The (010) surface of PdNi2 in Immm (3.5 Å film) was studied in DFT-PBEsol, where its avg. NN distance r$_{NN}$ equals 2.415 Å, its film thickness measured between the outermost atomic centers equals 2.015 Å and its minimum interatomic distance equals 2.370 Å.
Within HSE06@PBE, a V$_\text{Se}^{×}$ center (site 5 of 5) in triclinic Cd$_6$Se$_5$Te in No. 1 (24-atom simulation cell) is found to have a calculated max. energy gap near E$_F$ of 1.378 eV and a calculated energy of the lowest unoccupied state relative to the highest occupied state of 1.378 eV.
A V$_\text{Al}^{×}$ center (next to 9 Al and 3 Mo) in rhombohedral MoAl$_5$ in No. 167 (48-atom simulation cell, Al-rich chemical potentials) was studied in DFT-r2SCAN, where its defect formation energy equals 1.36 eV.
Cs2TeI6 in Fm-3m was studied in PET-OMat-S (machine-learned potential), where its volume equals 49.2 A^3/atom.